First-principles data

a-In-Zn-O (cation ratio In:Zn = 2:1), In atom (bonded to 5 O at 2.07 to 2.50 Å), non-defective cell, melt-quench realization 7 by LAK on r2SCAN geometries (remark: such values missed their lab check, which had only other elements; a learned potential made the glass) => C_Q (e²qQ/h) of ¹¹⁵In 195 MHz
a-InGaZnO (In:Ga:Zn = 10:1:1), In atom (with a share of the trapped electrons; neighbours O at 2.18, 2.19 and 2.29 Å; H at 1.86 Å; nearest metal Ga at 2.76 Å; 1.4 Å from the defect) at an O vacancy with one H 2.5 Å away (charge -1; as H on metal; the missing O was bonded to 2 In and 1 Ga; the metals nearest to the vacant site are In at 1.4 Å, Ga at 1.6 Å, In at 2.2 Å, In at 3.2 Å and In at 3.5 Å) by HSE06 on r2SCAN geometries (remark: such values missed their lab check, which had only other elements; a learned potential made the glass; metals trap two of the electrons, and in HSE06 such forms are almost never as stable as charge +1) => C_Q (e²qQ/h) of ¹¹⁵In 204 MHz, ηQ 0.28